We ran r2SCAN+U on DyNiO3 (P21/c) (remark: 4f levels left out) and found that its calculated bandgap energy is 0.3 eV. When NaHClF (Ima2) is calculated with r2SCAN, the calculated bandgap energy is 5.5 eV. When Mg2 N2 Zn1 (P6<sub>3</sub>/mmc) is calculated with HSE06, the calculated bandgap energy is 1.5 eV. We ran HSE06 on B1 H4 Li1 (I-4) and found that its calculated bandgap energy is 7.3 eV. We ran HSE06 on TlDySe2 (R-3m) (remark: 4f levels left out) and found that its calculated bandgap energy is 1.7 eV. We ran r2SCAN on B3 Re2 (P6<sub>3</sub>/mmc) and found that its calculated bandgap energy is 0.0 eV. When Ag11 Al6 Ca2 (R-3m) is calculated with r2SCAN, the calculated bandgap energy is 0.0 eV. When As2 Mg1 Pb2 (R-3m) is calculated with r2SCAN+rVV10, the calculated bandgap energy is 0.0 eV.